cubic Al3 Sc1 in Pm-3m, Os-for-Al substitution (Os_Al); r²SCAN; net Bader charge of osmium -3.76 e; Os site moment, m(Os) 0 Bohr magnetons; trace of the relaxation volume tensor -3.1 Å^3; nearest Os–Al separation 2.75 Å; nearest Os–Sc separation 2.93 Å
NbSi2 in P6222, Os migration by the vacancy mechanism, on Nb's site, paired with a vacancy of Nb; r²SCAN; Bader charge on Os at the saddle point -1.08 e; Os magnetic moment at the saddle point 0 Bohr magnetons; defect relaxation volume in the saddle-point configuration -2.4 Å^3; shortest Os-Si interatomic distance at the saddle point 2.54 Å; shortest Os-Nb interatomic distance at the saddle point 3.15 Å
Ta2N in P-31m, Os migration by the vacancy mechanism, on Ta's site, paired with a vacancy of Ta; r²SCAN; Bader charge on Os at the saddle point -0.83 e; Os magnetic moment at the saddle point 0 Bohr magnetons; defect relaxation volume in the saddle-point configuration -0.3 Å^3; shortest Os-N interatomic distance at the saddle point 2.09 Å; shortest Os-Ta interatomic distance at the saddle point 2.56 Å
cubic Nb in Im-3m, vacancy-assisted Os migration, on the Nb sublattice, in a pair with one Nb vacancy; r²SCAN; Bader charge on Os at the saddle point -1.57 e; Os magnetic moment at the saddle point 0 Bohr magnetons; defect relaxation volume in the saddle-point configuration -12.0 Å^3; shortest Os-Nb interatomic distance at the saddle point 2.73 Å
WSi2 in I4/mmm, Os on Si's site; r²SCAN; net Bader charge of osmium -0.85 e; Os site moment, m(Os) 0 Bohr magnetons; trace of the relaxation volume tensor 6.3 Å^3; nearest Os–W separation 2.46 Å; nearest Os–Si separation 2.52 Å
cubic Mo in Im-3m, vacancy-assisted Os migration, on the Mo sublattice, in a pair with one Mo vacancy; r²SCAN; net atomic charge of Os from Bader analysis, lowest-energy state -1.16 e; magnetic moment of the osmium atom in the minimum-energy configuration 0 Bohr magnetons; defect relaxation volume in the ground state -7.8 Å^3; minimum Os-Mo distance in the ground state 2.68 Å